HSE06+D3 gives In8SeS7 in R3m an E$_{mix}$ (ref. InS and InSe, both R-3m) of 1.387 meV/atom.